DFT results

Q: What does r2SCAN meta-GGA give for Sr2MgPtO6 (Fm-3m)?
A: The density of states at the Fermi level with spin-orbit coupling is 0.41 per eV per atom.

Task: estimate the r2SCAN meta-GGA result for Pt₃Co (P4/mmm, No. 123).
Answer: density of states at the Fermi level with spin-orbit coupling 0.81 per eV per atom and E_coh (SOC) 5.12 eV per atom